compound; space group; case; method; ionization potential [eV]
HgBeS2; Pna21; (110) surface, ending in S over Be, from the bulk band edges; DFT-r2SCAN; 6.20
stannite Cu2CdSiTe4; #121; (101) surface plane, terminated by half a plane of Cd over Te, from the bulk band edges; r²SCAN+rVV10; 4.78
Sr2VO(AsO4)2; #9; (010) surface plane, terminated by 2 O over Sr and As, from the bulk band edges; r²SCAN+U; 5.77
orthorhombic yttrium molybdate; #60; (100) surface plane, terminated by O over O and MoO, from the bulk band edges; DFT-r2SCAN; 8.40
ordered Mg0.2Hg0.8S; #156; (10-10) surface plane, terminated by Mg2Hg3S5 over Hg5S5, from the bulk band edges; DFT-HSE06; 6.07
spinel zinc aluminum selenide; -; (111) surface plane, terminated by half a plane of Al over Se, from the bulk band edges; DFT-HSE06; 7.13
FePtSbO6; #163; (10-10) surface plane, terminated by PtO2 (out of PtSbO4) over SbO2 (out of PtSbO4) and Fe2O4, from the bulk band edges; r²SCAN+U; 6.39
BaYAuTeSe2; #63; (010) surface plane, terminated by Ba over 2 Se, from the bulk band edges; r²SCAN+rVV10; 2.55
AgSnO(PO4); #15; (130) surface plane, terminated by 2 O over 2 O and O, from the bulk band edges; DFT-r2SCAN; 6.57
beta-nickel pyrophosphate; -; (11-1) surface plane, terminated by half a plane of O over half a plane of O and P, from the bulk band edges; DFT-HSE06; 10.37
Zn2InSbO6; #146; (11-20) surface plane, terminated by 2 O over O, from the bulk band edges; DFT-HSE06; 8.50
Y2MgVO6; #14; (001) surface plane, terminated by 2 O over MgV, from the bulk band edges; r²SCAN+U; 4.98
MgGa2SiAs4; #121; (102) surface plane, terminated by MgGa2SiAs4 over MgGa2SiAs4, from the bulk band edges; DFT-r2SCAN; 5.30
orthorhombic bismuth vanadate; -; (001) surface plane, terminated by O over O and BiV, from the bulk band edges; DFT-r2SCAN; 7.70
CaCuF4; I4/mcm; (101) surface, ending in F over Ca, from the bulk band edges; DFT-HSE06; 8.10
orthorhombic indium tungstate; -; (010) surface plane, terminated by 4 O over W and 2 W, from the bulk band edges; DFT-r2SCAN; 10.34